When Sr3Mg2In9 in Immm is calculated with DFT-r2SCAN, the bulk elastic modulus is 41 GPa.